Computed values

wz-GaN with a cation-site In concentration of 16.7% ((0001) film at +3% biaxial strain, one quasi-random Ga40In8N48 cell, single domain) was studied in r²SCAN+rVV10 (remark: not checked against measurements), where its piezoelectric stress coefficient e33 equals 1.30 C m⁻², its piezoelectric stress coefficient e31 equals -0.21 C m⁻², its piezoelectric stress coefficient e15 equals -0.18 C m⁻² and its e31,f piezoelectric coefficient of a substrate-clamped film equals -0.58 C m⁻².
ZrO2 (polar orthorhombic Pca2₁) doped with Mg on 3.12% of the cation sublattice and charge-balanced by vacancies on 1.56% of O sites ((111) film at 0% biaxial strain, one quasi-random Zr31MgO63 cell, single domain, axis 1 the long one and 3 along the polarization as counted from fluorite) was studied in r²SCAN+rVV10 (remark: not checked against measurements), where its piezoelectric stress coefficient e33 equals -1.50 C m⁻², its piezoelectric stress coefficient e31 equals -1.53 C m⁻², its piezoelectric stress coefficient e32 equals -1.83 C m⁻², its piezoelectric stress coefficient e15 equals -0.25 C m⁻² and its piezoelectric stress coefficient e24 equals 0.71 C m⁻².
Within r²SCAN+rVV10, wurtzite AlN with La on 16.7% of the cation sites ((0001) film at -1% biaxial strain, one quasi-random Al40La8N48 cell, single domain) (remark: not checked against measurements) is found to have a piezoelectric stress coefficient e33 of 1.02 C m⁻², a piezoelectric stress coefficient e31 of -0.64 C m⁻², a piezoelectric stress coefficient e15 of -0.64 C m⁻² and an e31,f piezoelectric coefficient of a substrate-clamped film of -0.98 C m⁻².
ZrO2 (polar orthorhombic Pca2₁) doped with In on 12.5% of the cation sublattice and charge-balanced by vacancies on 3.12% of O sites (stress-free, one quasi-random Zr28In4O62 cell, single domain, axis 1 the long one and 3 along the polarization as counted from fluorite) was studied in GGA-PBEsol (remark: not checked against measurements), where its piezoelectric stress coefficient e33 equals -1.31 C m⁻², its piezoelectric stress coefficient e31 equals -1.39 C m⁻², its piezoelectric stress coefficient e32 equals -1.45 C m⁻², its piezoelectric stress coefficient e15 equals -0.14 C m⁻² and its piezoelectric stress coefficient e24 equals 0.69 C m⁻².
polar orthorhombic (Pca21) HfO2 with Lu on 12.5% of the cation sites and Nb on 12.5% of the cation sites (stress-free, one quasi-random Hf24Lu4Nb4O64 cell, single domain, axis 1 the long one and 3 along the polarization as counted from fluorite) was studied in r²SCAN (remark: not checked against measurements), where its piezoelectric stress coefficient e33 equals -1.39 C m⁻², its piezoelectric stress coefficient e31 equals -2.32 C m⁻², its piezoelectric stress coefficient e32 equals -1.68 C m⁻², its piezoelectric stress coefficient e15 equals -0.38 C m⁻² and its piezoelectric stress coefficient e24 equals 0.73 C m⁻².
Within r²SCAN+rVV10, wurtzite AlN with substitutional Hf (4.17% of cations) and substitutional C (4.17% of anions) (stress-free, one quasi-random Al46Hf2C2N46 cell, single domain) (remark: not checked against measurements) is found to have a piezoelectric stress coefficient e33 of 1.96 C m⁻², a piezoelectric stress coefficient e31 of -0.68 C m⁻², a piezoelectric stress coefficient e15 of -0.28 C m⁻² and an e31,f piezoelectric coefficient of a substrate-clamped film of -1.29 C m⁻².
wz-ZnO with a cation-site Ca concentration of 25% ((0001) film at -3% biaxial strain, one quasi-random Zn36Ca12O48 cell, single domain) was studied in LDA (remark: not checked against measurements), where its piezoelectric stress coefficient e33 equals 1.20 C m⁻², its piezoelectric stress coefficient e31 equals -0.72 C m⁻², its piezoelectric stress coefficient e15 equals -0.64 C m⁻² and its e31,f piezoelectric coefficient of a substrate-clamped film equals -1.38 C m⁻².
Within LDA, polar orthorhombic Hf0.5Zr0.5O2 whose cation sites are 12.5% Gd and 6.25% Ti, with 3.12% of the O sites vacant to compensate (stress-free, one quasi-random Hf13Zr13Gd4Ti2O62 cell, single domain, axis 1 the long one and 3 along the polarization as counted from fluorite) (remark: not checked against measurements; the polar phase is strongly distorted) is found to have a piezoelectric stress coefficient e33 of -0.79 C m⁻², a piezoelectric stress coefficient e31 of -0.32 C m⁻², a piezoelectric stress coefficient e32 of -0.58 C m⁻², a piezoelectric stress coefficient e15 of 0.08 C m⁻² and a piezoelectric stress coefficient e24 of 0.76 C m⁻².
Within r²SCAN, wurtzite AlN co-doped with Mg (16.7% of cation sites) and Si (16.7% of cation sites) ((0001) film at +2% biaxial strain, one quasi-random Al32Mg8Si8N48 cell, single domain) (remark: not checked against measurements) is found to have a piezoelectric stress coefficient e33 of 1.79 C m⁻², a piezoelectric stress coefficient e31 of -0.44 C m⁻², a piezoelectric stress coefficient e15 of -0.15 C m⁻² and an e31,f piezoelectric coefficient of a substrate-clamped film of -1.05 C m⁻².
Within GGA-PBEsol, HfO2 (Pca2₁) ((101) film at +3% biaxial strain, single domain, axis 1 the long one and 3 along the polarization as counted from fluorite) (remark: not checked against measurements; functionals disagree widely) is found to have a piezoelectric stress coefficient e33 of -2.10 C m⁻².
wurtzite AlN co-doped with Zn (4.17% of cation sites) and Ta (2.08% of cation sites) (stress-free, one quasi-random Al45Zn2TaN48 cell, single domain) was studied in GGA-PBEsol (remark: not checked against measurements), where its piezoelectric stress coefficient e33 equals 1.64 C m⁻², its piezoelectric stress coefficient e31 equals -0.63 C m⁻², its piezoelectric stress coefficient e15 equals -0.34 C m⁻² and its e31,f piezoelectric coefficient of a substrate-clamped film equals -1.17 C m⁻².
Within HSE, polar orthorhombic (Pca21) ZrO2 with La on 6.25% of the cation sites and Mo on 3.12% of the cation sites (stress-free, one quasi-random Zr29La2MoO64 cell, single domain, axis 1 the long one and 3 along the polarization as counted from fluorite) (remark: not checked against measurements) is found to have a piezoelectric stress coefficient e33 of -1.46 C m⁻², a piezoelectric stress coefficient e31 of -2.34 C m⁻², a piezoelectric stress coefficient e32 of -1.79 C m⁻², a piezoelectric stress coefficient e15 of -0.43 C m⁻² and a piezoelectric stress coefficient e24 of 0.58 C m⁻².
polar orthorhombic (Pca21) Hf0.5Zr0.5O2 with Ga on 6.25% of the cation sites and Ta on 6.25% of the cation sites (stress-free, one quasi-random Hf14Zr14Ga2Ta2O64 cell, single domain, axis 1 the long one and 3 along the polarization as counted from fluorite) was studied in HSE (remark: not checked against measurements), where its piezoelectric stress coefficient e33 equals -1.62 C m⁻², its piezoelectric stress coefficient e31 equals -2.80 C m⁻², its piezoelectric stress coefficient e32 equals -1.81 C m⁻², its piezoelectric stress coefficient e15 equals -0.49 C m⁻² and its piezoelectric stress coefficient e24 equals 0.67 C m⁻².
wurtzite-structure AlN with 12.5% cation-site occupancy by hafnium and 4.17% charge-compensating metal-site vacancies (stress-free, one quasi-random Al40Hf6N48 cell, single domain) was studied in HSE (remark: not checked against measurements), where its piezoelectric stress coefficient e33 equals 2.45 C m⁻², its piezoelectric stress coefficient e31 equals -0.58 C m⁻², its piezoelectric stress coefficient e15 equals -0.25 C m⁻² and its e31,f piezoelectric coefficient of a substrate-clamped film equals -1.67 C m⁻².
polar orthorhombic (Pca21) Hf0.5Zr0.5O2 with S on 6.25% of the anion sites (stress-free, one quasi-random Hf16Zr16O60S4 cell, single domain, axis 1 the long one and 3 along the polarization as counted from fluorite) was studied in r²SCAN (remark: not checked against measurements), where its piezoelectric stress coefficient e33 equals -1.55 C m⁻², its piezoelectric stress coefficient e31 equals -1.34 C m⁻², its piezoelectric stress coefficient e32 equals -1.55 C m⁻², its piezoelectric stress coefficient e15 equals -0.14 C m⁻² and its piezoelectric stress coefficient e24 equals 0.71 C m⁻².
wurtzite Al0.67Sc0.33N co-doped with Mg (4.17% of cation sites) and Hf (4.17% of cation sites) (stress-free, one quasi-random Al28Sc16Hf2Mg2N48 cell, single domain) was studied in LDA (remark: not checked against measurements), where its piezoelectric stress coefficient e33 equals 3.20 C m⁻², its piezoelectric stress coefficient e31 equals -0.85 C m⁻², its piezoelectric stress coefficient e15 equals -0.24 C m⁻² and its e31,f piezoelectric coefficient of a substrate-clamped film equals -3.78 C m⁻².
Within LDA, Ti-doped polar orthorhombic ZrO2 (Pca2₁) with Ti on 6.25% of cation sites ((001) film at +1% biaxial strain, one quasi-random Zr30Ti2O64 cell, single domain, axis 1 the long one and 3 along the polarization as counted from fluorite) (remark: not checked against measurements) is found to have a piezoelectric stress coefficient e33 of -2.49 C m⁻², a piezoelectric stress coefficient e31 of -2.72 C m⁻², a piezoelectric stress coefficient e32 of -2.39 C m⁻², a piezoelectric stress coefficient e15 of -0.52 C m⁻² and a piezoelectric stress coefficient e24 of 0.63 C m⁻².
Within GGA-PBEsol, polar orthorhombic (Pca21) Hf0.5Zr0.5O2 with Ge on 6.25% of the cation sites ((111) film at +2% biaxial strain, one quasi-random Hf15Zr15Ge2O64 cell, single domain, axis 1 the long one and 3 along the polarization as counted from fluorite) (remark: not checked against measurements; functionals disagree widely) is found to have a piezoelectric stress coefficient e33 of -2.19 C m⁻².
wz-AlN with a cation-site In concentration of 8.33% ((0001) film at -2% biaxial strain, one quasi-random Al44In4N48 cell, single domain) was studied in LDA (remark: not checked against measurements), where its piezoelectric stress coefficient e33 equals 1.21 C m⁻², its piezoelectric stress coefficient e31 equals -0.76 C m⁻², its piezoelectric stress coefficient e15 equals -0.52 C m⁻² and its e31,f piezoelectric coefficient of a substrate-clamped film equals -1.10 C m⁻².
Within LDA, wurtzite ZnO with Mg on 50% of the cation sites ((0001) film at +2% biaxial strain, one quasi-random Zn24Mg24O48 cell, single domain) (remark: not checked against measurements) is found to have a piezoelectric stress coefficient e33 of 2.10 C m⁻², a piezoelectric stress coefficient e31 of -0.64 C m⁻², a piezoelectric stress coefficient e15 of -0.38 C m⁻² and an e31,f piezoelectric coefficient of a substrate-clamped film of -2.44 C m⁻².
Ti-doped polar orthorhombic HfO2 (Pca2₁) with Ti on 6.25% of cation sites ((111) film at -3% biaxial strain, one quasi-random Hf30Ti2O64 cell, single domain, axis 1 the long one and 3 along the polarization as counted from fluorite) was studied in LDA (remark: not checked against measurements), where its piezoelectric stress coefficient e33 equals -2.21 C m⁻², its piezoelectric stress coefficient e31 equals -1.00 C m⁻², its piezoelectric stress coefficient e32 equals -1.68 C m⁻², its piezoelectric stress coefficient e15 equals -0.11 C m⁻² and its piezoelectric stress coefficient e24 equals 0.84 C m⁻².
Within LDA, wz-GaN with a cation-site Sc concentration of 33.3% ((0001) film at +2% biaxial strain, one quasi-random Ga32Sc16N48 cell, single domain) (remark: not checked against measurements) is found to have a piezoelectric stress coefficient e33 of 2.63 C m⁻², a piezoelectric stress coefficient e31 of -0.51 C m⁻², a piezoelectric stress coefficient e15 of -0.17 C m⁻² and an e31,f piezoelectric coefficient of a substrate-clamped film of -2.25 C m⁻².
polar orthorhombic (Pca21) ZrO2 with Si on 6.25% of the cation sites (stress-free, one quasi-random Zr30Si2O64 cell, single domain, axis 1 the long one and 3 along the polarization as counted from fluorite) was studied in HSE (remark: not checked against measurements; the polar phase is strongly distorted), where its piezoelectric stress coefficient e33 equals -1.73 C m⁻², its piezoelectric stress coefficient e31 equals -2.32 C m⁻², its piezoelectric stress coefficient e32 equals -1.71 C m⁻², its piezoelectric stress coefficient e15 equals -0.44 C m⁻² and its piezoelectric stress coefficient e24 equals 0.59 C m⁻².
wz-AlN with a cation-site Y concentration of 25% (stress-free, one quasi-random Al36Y12N48 cell, single domain) was studied in r²SCAN (remark: not checked against measurements), where its piezoelectric stress coefficient e33 equals 1.86 C m⁻², its piezoelectric stress coefficient e31 equals -0.75 C m⁻², its piezoelectric stress coefficient e15 equals -0.40 C m⁻² and its e31,f piezoelectric coefficient of a substrate-clamped film equals -1.58 C m⁻².